DFT results

At the HISS level, chlorine incorporated in place of oxygen in an amorphous In-Zn-O network (In-to-Zn ratio of 2 to 1) (remark: a learned potential made the glass; not checked against measurements; some sites trap no further electrons; some of its traps are shallow in r2SCAN, and may ionise in a larger cell) shows a standard deviation among sites of the thermodynamic charge transition level (+1/-1) of 0.43 eV. According to HSE06 (relaxed in HSE06), oxygen vacancy in amorphous In–W–Zn–O (In:W:Zn = 3:1:2) (remark: a learned potential made the glass; not checked against measurements; the RPA puts such levels lower in energy; single trapped electrons weren't searched, and may be lower in hybrids; at some sites another trap is over 1 eV lower) has a σ[ε(+2/0)] over sites, both charges kept on one site of 0.34 eV. According to HSE06 (relaxed in HSE06), O_i defect in amorphous In-Zn oxide, cation ratio In:Zn = 1:2 (remark: a learned potential made the glass; not checked against measurements, and a related check on crystals missed) has a standard deviation among sites of the thermodynamic charge transition level (-1/-2) of 0.29 eV, a standard deviation of ε(0/-2) − E_VBM across sites of 0.20 eV and a standard deviation of ε(-1/-2) − E_VBM across sites of 0.27 eV. At the r²SCAN level, oxygen vacancy in amorphous In–Si–Zn–O (In:Si:Zn = 3:1:2) (remark: a learned potential made the glass; not checked against measurements; the RPA puts such levels lower in energy; leaves out sites that trap nothing; some of its traps are shallow in r2SCAN, and may ionise in a larger cell) shows a standard deviation among sites of the thermodynamic charge transition level (+2/0) of 0.51 eV, a site-to-site standard deviation of the +2/0 thermodynamic transition level, allowing any energy-lowering hop in each charge state of 0.42 eV and a σ[ε(+2/0)] over sites, both charges kept on one site of 0.55 eV. According to HSE06 (relaxed in HSE06), one Cl atom replacing one O atom in amorphous In-Ga-Zn oxide (In:Ga:Zn atomic ratio 1:4:1) (remark: a learned potential made the glass; not checked against measurements; some of its traps are shallow in r2SCAN, and may ionise in a larger cell) has a standard deviation among sites of the thermodynamic charge transition level (+1/-1) of 0.29 eV. According to HISS, H_i defect in amorphous In-Nb oxide, cation ratio In:Nb = 5:1 (remark: a learned potential made the glass; not checked against measurements; single trapped electrons weren't searched, and may be lower in hybrids) has a σ[ε(+1/-1)] over sites (q = -1: hydride only) of 0.21 eV.